Computed values

When the gas-phase DEA pathway of Co(SiCl₃)(CO)₃ with Co(CO)₃⁻ as the ionic fragment and SiCl₃ as the neutral fragment is calculated with PBE0-D3(BJ)//ωB97X-D3(BJ) (remark: not checked against measurements; the double hybrid and the other functionals disagree), the thermochemical threshold energy at 0 K is 0.60 eV. We ran r2SCAN+rVV10//rev-vdW-DF2 on SiF₂CH₃(ads) → CH₃(ads) + SiF₂(ads) on C54-phase TiSi₂(111) with Si termination (remark: not checked against measurements) and found that its reaction energy (each species adsorbed separately) is 0.33 eV. We ran ωB97M-V//ωB97X-D3(BJ) on gaseous SnMe2(OMe) (name: methoxodimethyltin) and found that its Sn 5p share of the extra electron's orbital in the relaxed anion is 49 %, its Sn 5s share of the extra electron's orbital in the relaxed anion is 24 %, its C 2p share of the extra electron's orbital in the relaxed anion is 17 %, its H 1s share of the extra electron's orbital in the relaxed anion is 5 % and its root-mean-square radius of the extra electron's orbital in the relaxed anion is 2.0 Å. We ran r2SCAN+rVV10 on isolated Mo_ad on Cu(110) (biaxial tension, ε = 3%) (remark: the adatom is metastable, as it's lower once it enters or rearranges the surface) and found that its energy change on exchange with a surface atom is -0.462 eV.